Computed values

| Crystal | Symmetry | System | Functional | Remark | Integrated p spin density inside the atomic PAW sphere [electrons] |
|---|---|---|---|---|---|
| monoclinic Ga2O3 | - | iron incorporated on the gallium sublattice next to lithium incorporated on the gallium sublattice, charge -1, spin 2, on the Ga site with 4 O at a mean 1.84 Å and the Ga site with 6 O at a mean 2.00 Å, about C1 symmetry, nucleus: O with 2 Ga at 1.86 to 1.94 Å and 1 Fe at 1.95 Å, 1.95 Å from the atom with the most spin | HSE | - | 0.110 |
| m-ZrO2 | - | hafnium incorporated on the zirconium sublattice next to yttrium incorporated on the zirconium sublattice, charge +1, spin 1, about C1 symmetry, nucleus: O with 2 Zr at 2.12 to 2.14 Å, 1 O at 2.26 Å and 1 Y at 2.26 Å, 2.65 Å from the atom with the most spin | HSE | - | 0.408 |
| wurtzite AlN | P63mc | Y on Al's site next to interstitial H, charge 0, spin 1/2, about Cs symmetry, nucleus: N with 4 Al at 1.89 to 1.93 Å and 1 H at 2.04 Å, 2.04 Å from the atom with the most spin, mean of 2 alike | HSE | this charge is never the stable one | 0.060 |
| monoclinic HfO2 | - | calcium incorporated on the hafnium sublattice next to nitrogen incorporated on the oxygen sublattice, charge -2, spin 1/2, on the O site with 4 Hf at a mean 2.20 Å, about C1 symmetry, nucleus: O with 3 Hf at 2.11 to 2.16 Å and 1 Ca at 2.28 Å, 2.76 Å from the atom with the most spin | HSE | - | 0.017 |
| ordered Hf0.5Zr0.5O2 | No. 7 | scandium incorporated on the hafnium sublattice next to an oxygen vacancy, polar orthorhombic phase, Hf and Zr in alternate (001) planes, charge 0, spin 1/2, on the O site with 2 Hf and 1 Zr at a mean 2.11 Å, about C1 symmetry, nucleus: O with 1 Hf at 2.03 Å, 1 Zr at 2.13 Å and 1 Sc at 2.14 Å, 3.15 Å from the atom with the most spin | HSE | - | 0.012 |
| MgO | - | fluorine incorporated on the oxygen sublattice next to hydrogen at an interstitial site, charge +1, spin 1/2, about C3v symmetry, nucleus: O with 1 H at 1.92 Å and 6 Mg at 2.08 to 2.16 Å, 1.92 Å from the atom with the most spin, mean of 3 alike | HSE | this charge is never the stable one | 0.110 |
| alpha-quartz SiO2 | No. 154 | gallium incorporated on the silicon sublattice next to copper at an interstitial site, charge -1, spin 1/2, about C1 symmetry, nucleus: O with 2 Si at 1.61 to 1.69 Å, 2.77 Å from the atom with the most spin | HSE | this charge is never the stable one | 0.082 |
| beta-Si3N4 | No. 176 | boron incorporated on the silicon sublattice next to a silicon-on-nitrogen antisite defect, charge +1, spin 1/2, on the N site with 3 Si at a mean 1.73 Å, about C1 symmetry, nucleus: N with 1 B at 1.55 Å and 2 Si at 1.74 to 1.75 Å, 2.54 Å from the atom with the most spin | HSE | - | 0.079 |